[PBE0-D3(BJ)] gas-phase reaction Al(N(CH3)2)2(CH3O) → Al(N(CH3)2)2 + CH3O (remark: not checked against measurements): ΔH_298K of reaction = 448.0 kJ mol⁻¹, ΔS at 298 K and 1 bar = 164 J/(mol K)
[PBEsol] WSi2 (space group I4/mmm), C11b structure, under a constant hydrostatic tension of 2 GPa, in shear on (110) along [1-11], other stresses relaxed, stress and strain counted from the hydrostatic state (remark: not checked against measurements): ideal shear strength (ISS) taken as the first peak in true stress = 27.8 GPa, engineering shear strain γm corresponding to the stress maximum = 24.5 %
[r2SCAN+rVV10] F-covered amorphous SiO2 (4.1 F atoms/nm²), top Si atom (originally bonded to 3 O and 1 F) carrying 1 HCOO (the surface has 1 F fewer), 1.45 nm² cell (remark: a state may be metastable; one patch of a glass that a learned potential made): QTAIM charge of the Si atom = 3.36 e, summed ligand Bader charge = -0.83 e, Δz of the Si atom (positive outward) = -0.01 Å, d_min(Si–surface) = 1.61 Å, remaining surface coordination of the Si atom, ligands excluded = 3
[optB88-vdW//rev-vdW-DF2] Al(CH3)F2* → Al(CH3)F* + F* on the Al-terminated Al3Ti(110) surface (remark: this method puts whole depositions too far uphill): ΔE of reaction with adsorbates at infinite separation = 0.49 eV